Computed values

dehydrated amorphous SiO2 surface exposing strained silicon atoms and bearing 1.4 free OH groups per square nanometer, O atom (in C3H5O2; bonded to C, and to Si of the surface) of reacted EtCOOH (split into C3H5O2 (on Si) and H (on O)), adsorbed at a surface density of 0.69 × 10¹⁴ per cm² by r²SCAN on r²SCAN+rVV10 geometries (remark: one small patch, and a learned potential made the glass; the surface is metastable, as it has a lower form; other products may be lower) → O Bader charge (ground state) -1.38 e, Bader charge of O with the core hole (hole charge included) -0.78 e, ΔN_Bader of the adsorbate (core-hole state minus ground state, overestimates charge transfer) 0.14
hydroxylated monoclinic HfO2(-111), with 2.3 terminal OH and 2.3 bridging OH per nm², O atom (bonded to C and Si; one of 2 alike) of intact adsorbed Si(OEt)4, coverage 0.76 per nm² by r²SCAN on r²SCAN+rVV10 geometries → O Bader charge (ground state) -1.38 e, Bader charge of O with the core hole (hole charge included) -0.79 e, ΔN_Bader of the adsorbate (core-hole state minus ground state, overestimates charge transfer) 0.16, range (max − min) of O 1s shifts over like atoms in the initial-state approximation 0.22 eV
corundum (aluminium oxide), O_i-Ga_Al, defect charge of 0 by r2SCAN → QTAIM charge of a single O atom 3.5 Å away from the defect centre -1.68 e, QTAIM charge of a single O atom 3.6 Å away from the defect centre -1.68 e, QTAIM charge of a single O atom 4.6 Å away from the defect centre -1.68 e, QTAIM charge of a single Al atom 4.8 Å away from the defect centre 2.52 e